Zn2SiO4-III in #62 by HSE => magnetic moment per atom 0.00 Bohr magnetons per atom
Y4CdIn3 in #123 by r²SCAN => magnetic moment per atom 0.00 Bohr magnetons per atom
Sr3Ga2Ge4O14 in #5 by HSE => magnetic moment per atom 0.00 Bohr magnetons per atom
RbAg2AsS4 in #23 by HSE => magnetic moment per atom 0.00 Bohr magnetons per atom
Sc3ZrO in #12 by r²SCAN => magnetic moment per atom 0.00 Bohr magnetons per atom
Li2In2SiS6 in #9 by r²SCAN => magnetic moment per atom 0.00 Bohr magnetons per atom
t-HfO2 by r²SCAN => magnetic moment per atom 0.00 Bohr magnetons per atom
RuIn3 in #136 by r2SCAN+rVV10 => magnetic moment per atom 0.00 Bohr magnetons per atom
CdBeS2 in #33 by r2SCANh => magnetic moment per atom 0.00 Bohr magnetons per atom
Hf4C3 in #12 by r2SCAN+rVV10 => magnetic moment per atom 0.00 Bohr magnetons per atom
Ca(OH)I in #186 by HSE06+D3 => magnetic moment per atom 0.00 Bohr magnetons per atom
Th2SI2 in #166 by optB88-vdW => magnetic moment per atom 0.00 Bohr magnetons per atom
olivine-type Lu2ZnS4 by r²SCAN => magnetic moment per atom 0.00 Bohr magnetons per atom
infinite-layer BaCuO2 by r2SCAN+U => magnetic moment per atom 0.00 Bohr magnetons per atom
Mg3NF3 in Pm-3m by r²SCAN => magnetic moment per atom 0.00 Bohr magnetons per atom
ZrTe5 in #63 by optB86b-vdW => magnetic moment per atom 0.00 Bohr magnetons per atom